Calculated properties

According to ωB97M-V//ωB97X-D3(BJ), the gas-phase reaction Si(CH₃)₄ + CH₃CH₂OH → Si(CH₃)₃(OCH₂CH₃) + CH₄ (remark: this method missed its lab check on activation energies) has an activation enthalpy at 298 K relative to the separated reactants on the singlet surface of 184.5 kJ mol⁻¹.

At the ωB97M-V/SMD//B3LYP-D4 level, the first intermediate in the aqueous cleavage of the Si-Ge bond of Si(GeH3)(SiH3)(OH)-GeH3 (a cluster model of SiGe) by F⁻ (3 further explicit waters, etchant at 1 mol/L, associative path; at this point: adduct) shows a Wiberg bond index of the Si–Ge bond to the leaving group of 0.71, an IAO-derived charge of the silicon center of 0.86 e, a q_IAO(leaving Ge) of -0.02 e and a Wiberg bond order (WBO) of the new silicon–fluorine bond of 0.38.

At the PBEsol on r2SCAN geometries level, an extra In atom in amorphous Ga2O3 (charge +3, Fermi level at mid-gap, mean over cells' lowest sites) (remark: not checked against measurements; a learned potential made the glass) shows a dissolution energy relative to bulk In of -2.35 eV and a solution energy (atomic In reference) of -5.08 eV.

At the r2SCAN+rVV10 level, diamond(111), with one H on each top C atom, after replacing 18.3 H per nm² by F (surface area of 0.88 nm² per cell) (remark: this method missed its lab check on level shifts) shows a valence band maximum of the slab's upper half relative to vacuum of -8.11 eV.

At the harmonic transition-state theory on r2SCAN+rVV10//rev-vdW-DF2 level, the reaction TiCp2* → Ti(Cp)* + (Cp)* on Si/Ti-terminated C54-TiSi2(131) (axes a < b < c) (remark: the same calculation in rev-vdW-DF2 missed its lab check on barriers; an adsorbate's ring lies on the surface, and has nearly left its metal) shows a log10(kf/s⁻¹) at 200 °C of 3.7, a log10(kf/s⁻¹) at 300 °C of 5.3 and a log10(kf/s⁻¹) at 400 °C of 6.4.

At the HISS level, an arsenic vacancy defect complexed with a boron atom occupying a gallium lattice site in zincblende GaAs (spin state with total moment 0 μB for defect charge +1 and 1 μB for defect charge 0, metastable form of the defect at charge 0) (remark: other motions may carry the capture; such barriers missed their lab check, and real ones can be far lower) shows a Marcus activation energy for electron capture by the defect in charge state +1 of 0.19 eV.

At the r2SCAN level, interstitial hydrogen complexed with a zirconium atom occupying a silicon lattice site in low quartz (SiO₂) (N↑ − N↓ equivalent to 0 μB at q = +1 and 1 μB at q = 0) (remark: one charge is never the lowest (negative U); this method missed its lab check) shows a trap level Et − Ev (+/0) of 4.68 eV and a trap depth Ec − Et (+/0) of 1.92 eV.

According to DD-RSH-CAM, interstitial carbon in monoclinic ZrO₂ has a minimum C–O interatomic distance in charge state -2 of 1.36 Å.

At the RPBE//r2SCAN+rVV10 level, the reaction O-Hf(NMe2)3* + O3 → O-Hf(NMe2)2(NMeCH2-OOOH)* (oxidant's insertion; following O-H* + Hf(NMe2)4 → O-Hf(NMe2)3* + HNMe2; the grafted Hf is bonded to two O of the surface) on monoclinic HfO₂(1̄11) with hydroxyl coverages of 2.3 OH/nm² (terminal) and 2.3 OH/nm² (bridging) (A = 1.31 nm² per surface cell) (remark: not checked against measurements) shows an energy of the product at the best site found, relative to the separated reactants of -1.59 eV.

According to rev-vdW-DF2, the reaction Hf(NH2)Cl* → Hf(HCl)(NH)* on Hf/N-terminated HfN(100) has a breaking N-H bond distance at the TS of 2.75 Å, a forming Cl-H bond distance at the TS of 1.33 Å, a ν_imag of the transition state (magnitude, slab frozen) of 124 cm-1, a net Bader charge of the adsorbate at the transition state of -0.34 e and a zero-point vibrational energy correction to the forward reaction barrier of -0.19 eV.

At the HISS level, interstitial hydrogen complexed with a carbon atom occupying an oxygen lattice site in ordered Hf₀.₅Zr₀.₅O₂ [Pc, No. 7] (on the O sublattice with 2 Hf and 1 Zr neighbours, average bond length 2.11 Å, total magnetization 1 μB for q = +2 and 0 μB for q = +1, in a metastable structure at q = +1) (remark: it has rearranged away from the named sites; one charge is never the lowest (negative U); this method missed its lab check) shows a trap level Et − Ev (2+/+) of 2.96 eV and a trap depth Ec − Et (2+/+) of 3.53 eV.

According to r2SCAN + one-dimensional multiphonon theory with HSE06 coupling, interstitial silicon complexed with germanium on a lattice site in diamond cubic Si (spin state with total moment 1 μB for defect charge +1 and 0 μB for defect charge 0, metastable form of the defect at charge 0) (remark: one charge is never the lowest (negative U); it has rearranged away from the named sites; the carrier changes its orbital on the way; one vibration describes it poorly; from an extrapolated curve; such values missed their lab check badly, and real capture can be far faster) has a direct MPE hole capture cross section at 300 K (initial charge 0) of 9.5e-15 cm².

According to LAK on r2SCAN geometries, an O atom (bonded to 2 Ga and 1 Zn; 3.42 Å from the defect) at interstitial H (charge +1; as a hydroxyl; nearest metals Ga at 2.4 Å, Zn at 2.6 Å, Ga at 2.7 Å, Ga at 3.3 Å and In at 3.4 Å) in a-InGaZnO (In:Ga:Zn = 1:2:1) (remark: such values missed their lab check; a learned potential made the glass) has a ¹⁷O QCC (C_Q) of 4.41 MHz.

According to PBEsol on HSE06 geometries, a Ga dangling bond (backed by three N) with added F (charge 0; 0.2 Å into the Al0.25Ga0.75N from the interface at the Ga face (0001) of Al0.25Ga0.75N; nearest its centre are F at 0.9 Å, Ga at 0.9 Å and N at 2.2 Å) in a stack of Al₂O₃/Al₀.₂₅Ga₀.₇₅N(0001) interface (remark: atoms' shifts narrowly missed their lab check; one small model of the interface; the glass has partly ordered) has an initial-state Ga 2p XPS shift produced by the defect at a single atomic site 0.9 Å from its center of 0.34 eV, an initial-state N 1s XPS shift produced by the defect at a single atomic site 2.2 Å from its center of 0.11 eV, an initial-state N 1s XPS shift produced by the defect at a single atomic site 2.3 Å from its center of 0.24 eV, an initial-state N 1s XPS shift produced by the defect at a single atomic site 2.4 Å from its center of 0.31 eV, an initial-state Al 2p XPS shift produced by the defect at a single atomic site 2.7 Å from its center of -0.02 eV and an initial-state O 1s XPS shift produced by the defect at a single atomic site 2.9 Å from its center of -0.23 eV.

At the r2SCAN molecular dynamics level, a PKA on the N sublattice of GaN [P6₃mc, No. 186] (WZ, PKA coordinated by 4 Ga, 192 atoms, 0 K, [0.19 0.81 -1 0.17] recoil, 14° to a PKA→bonded neighbor vector, impact parameter b = 0.5 Å for Ga 1.9 Å downrange) shows a max. KE of any other atom (E_PKA = 11.9 eV) of 3.7 eV, a max. KE of any other atom (E_PKA = 14.3 eV) of 4.5 eV, a max. KE of any other atom (E_PKA = 17.2 eV) of 5.6 eV, a max. KE of any other atom (E_PKA = 18.8 eV) of 6.1 eV and a max. KE of any other atom (E_PKA = 20.6 eV) of 6.8 eV.

At the PBE0-D3(BJ)//ωB97X-D3(BJ) level, the reactant complex of the gas-phase ligand exchange Nb((CH3)3CN)(N(CH3)2)3 + Al(CH3)2Cl → Nb((CH3)3CN)(N(CH3)2)2Cl + Al(N(CH3)2)(CH3)2 (multiplicity = 1) (remark: not checked against measurements) shows a H − H(separated reactants) at 298 K of -149.7 kJ mol⁻¹.